{"formula": "nickel(II) aluminate", "sg": "I41/amd", "case": "Na on the Ni site (Na_Ni), substitution level 1/4", "xc": "AM05+U", "near-E_F spin polarization [%]": -99.99, "net spin magnetisation per cell [μB]": 7, "highest spin moment of any atom [μB]": 1.908}
{"formula": "ordered Mg0.4Zn0.6Se0.4Te0.6", "sg": "R3m", "case": "(11-20) surface plane, 4.3 Å thick layer", "xc": "HSE06", "mean nearest-neighbour distance [Å]": 2.541, "film thickness measured between the outermost atomic centers [Å]": 3.123, "minimum interatomic distance [Å]": 2.389}
{"formula": "Ge2SnZr5", "sg": "Fmmm", "case": "Zn on the Sn site (Zn_Sn), substitution level 1/4", "xc": "PET-MAD-S 1.6 (machine-learned potential)", "energy of substitution [eV]": 1.71}
{"formula": "Ag2Au3Sn2", "sg": "C2/m", "case": "(001) surface plane, 12.7 Å thick layer", "xc": "r2SCAN", "work function [eV]": 4.66}
{"formula": "BaBi2F12", "sg": "P-1", "case": "2D slab, 2 monolayers", "xc": "HSE06+D3(BJ)", "calculated minimum direct band gap [eV]": 4.991}
{"formula": "Ag3Ni4Pd", "sg": "Fmmm", "xc": "PBEsol", "density of electronic states g(E) within roughly 0.4 eV on either side of the Fermi level [states/eV per atom]": 1.432, "near-E_F spin polarization [%]": -44.36, "highest spin moment of any atom [μB]": 0.438, "mixing energy relative to Pd5Ag3 and Ni5Ag3 in the Fmmm structure [meV/atom]": 12.24}
{"formula": "RhP3", "sg": "Im-3", "case": "Ag substituting for Rh, 1 in 8", "xc": "r2SCAN", "a [Å]": 8.074, "⟨d_NN⟩ (dopant site, 6-fold coordination) [Å]": 2.501, "relative change in volume per atom [%]": 1.784}
{"formula": "ordered Cd0.2Hg0.8Se0.6Te0.4", "sg": "Imm2", "case": "(100) surface plane, 4.5 Å thick layer", "xc": "LDA", "VBM depth below vacuum [eV]": 5.51}
{"formula": "PdSe6Ta2", "sg": "C2/m", "case": "neutral Se monovacancy (V_Se) (site 2 of 3), 27-atom supercell, referenced to the pure elements", "xc": "r2SCAN+SOC", "remark": "doubtful: it includes the strain energy of another functional's geometry", "formation energy E_f [eV]": 2.17}
{"formula": "BiI2S2Sb", "sg": "Pmn21", "case": "2D slab, 1L", "xc": "r2SCAN+D3(BJ)", "energy of cleavage [J/m^2]": 0.38}
{"formula": "C3HfZr2", "sg": "I4/mmm", "case": "(001) surface plane, 13.9 Å thick layer", "xc": "r2SCAN", "work function [eV]": 3.95}
{"formula": "Sc3Te4", "sg": "C2/m", "xc": "PBEsol", "lowest zone-center optical phonon frequency (negative if imaginary) [1/cm]": 71.46}
{"formula": "Pb3TeO4I2", "sg": "Amm2", "case": "(010) surface, 11.4 Å film", "xc": "HISS+SOC", "calculated E_gap [eV]": 2.77}
{"formula": "Ta3Ni", "sg": "Pm-3n", "case": "neutral N interstitial, 32-atom cell", "xc": "LDA", "density of electronic states g(E) within roughly 0.4 eV on either side of the Fermi level [states/eV per atom]": 0.906}
{"formula": "PtAgO2", "sg": "C2/m", "xc": "r2SCAN", "a [Å]": 10.62, "unit-cell parameter b [Å]": 3.081, "c-axis length [Å]": 6.453, "density ρ [g cm⁻³]": 10.57, "mean nearest-neighbour distance [Å]": 2.054, "angle between the a and c axes of the conventional cell [degrees]": 94.83}
{"formula": "BiBr6InTl2", "sg": "R3", "case": "I on the Br site (I_Br) (site 2 of 2), substitution level 1/18", "xc": "r2SCAN+SOC", "energy of substitution [eV]": 0.42}